DFT results

Task: estimate the r²SCAN result for Nb7O12F9 (R-3, #148).
Answer: bulk modulus B 124 GPa

Q: What does r2SCAN+rVV10 give for (NO)(PF6) (P21, #4)?
A: The bulk modulus B is 22 GPa.

Q: What does r²SCAN give for La5Bi2O6 (I4/mmm, #139)?
A: The bulk modulus B is 53 GPa.

Q: What does r²SCAN give for Ba3Ru2O10 (P3)?
A: The bulk modulus B is 37 GPa.

Q: What does r2SCAN+U give for Bi3Fe2GaO9 (Cc)?
A: The bulk modulus B is 111 GPa.

Q: What does r²SCAN give for Zr3TeSe2 (P-6m2)?
A: The bulk modulus B is 116 GPa.

Q: What does r2SCAN+U give for CuBe4O5 (P-4m2, #115)?
A: The bulk modulus B is 213 GPa.

Q: What does r²SCAN give for TaO(PO4) (Imm2, #44)?
A: The bulk modulus B is 176 GPa.